crystal & system & theory & remark & result \\
\hline
non-crystalline In–Ga–Zn oxide with [In]:[Ga]:[Zn] = 1:1:4 & O atom (bonded to 2 In and 2 Zn; 3.09 Å from the defect) at an O vacancy (charge +2; the missing O was bonded to 1 In and 3 Zn; nearest metals In at 2.0 Å, Zn at 2.4 Å, Zn at 2.4 Å, Zn at 2.5 Å and Zn at 3.1 Å) & HSE06 on r2SCAN geometries & such values missed their lab check; a learned potential made the glass & ¹⁷O QCC (C_Q) 2.18 MHz \\
underdense amorphous InGaZnO4 of density 5.53 g/cm³ & O atom (bonded to 1 In, 1 Ga and 2 Zn; to 2 In, 1 Ga and 1 Zn without the defect; 2.78 Å from the defect) at an O vacancy (charge +2; the missing O was bonded to 2 In and 2 Zn; nearest metals In at 2.0 Å, Zn at 2.5 Å, In at 2.6 Å, Zn at 3.1 Å and Zn at 3.3 Å) & DFT (r2SCAN) & such values missed their lab check; a learned potential made the glass; includes a lasting rearrangement of the glass & ¹⁷O QCC (C_Q) 3.33 MHz; EFG tensor asymmetry 0.39 \\
non-crystalline In–Ga–Zn oxide with [In]:[Ga]:[Zn] = 5:1:3 & O atom (bonded to 1 Ga and 2 Zn; 3.67 Å from the defect) at interstitial H (charge +1; as a hydroxyl; nearest metals Zn at 2.2 Å, Ga at 2.4 Å, In at 2.5 Å, In at 2.8 Å and In at 2.9 Å) & HSE06 on r2SCAN geometries & such values missed their lab check; a learned potential made the glass & ¹⁷O QCC (C_Q) 5.52 MHz \\
amorphous ternary oxide containing indium and zinc in a mole ratio of 1 to 3 & O atom (bonded to 4 Zn; 3.92 Å from the defect) at interstitial H (charge +1; as a hydroxyl; nearest metals Zn at 2.3 Å, Zn at 2.3 Å, Zn at 2.5 Å, Zn at 2.5 Å and In at 2.6 Å) & LAK on r2SCAN geometries & such values missed their lab check; a learned potential made the glass & ¹⁷O QCC (C_Q) 3.91 MHz \\
non-crystalline In–Ga–Zn oxide with [In]:[Ga]:[Zn] = 4:1:1 & O atom (bonded to 2 In and 1 Zn at 1.94 to 2.08 Å), quenched structure 2, no defects & LAK on r2SCAN geometries & such values missed their lab check; a learned potential made the glass & ¹⁷O QCC (C_Q) 4.66 MHz \\
non-crystalline In–Ga–Zn oxide with [In]:[Ga]:[Zn] = 1:1:2 & O atom (bonded to 2 Ga and 1 Zn at 1.89 to 2.03 Å), quenched structure 5, no defects & r2SCAN with semicore states & such values missed their lab check; a learned potential made the glass & ¹⁷O QCC (C_Q) 4.85 MHz \\
non-crystalline In–Ga–Zn oxide with [In]:[Ga]:[Zn] = 2:1:1 & O atom (bonded to 2 In and 1 Ga; 3.05 Å from the defect) at an O vacancy holding one H (charge -1; as H on metal; the missing O was bonded to 3 In and 1 Zn; nearest metals Zn at 1.9 Å, In at 2.2 Å, In at 2.2 Å, In at 2.8 Å and Zn at 3.5 Å) & HSE06 on r2SCAN geometries & such values missed their lab check; a learned potential made the glass; it may ionize in a larger cell; metals trap two of the electrons, and in HSE06 such forms are almost never as stable as charge +1 & ¹⁷O QCC (C_Q) 4.55 MHz \\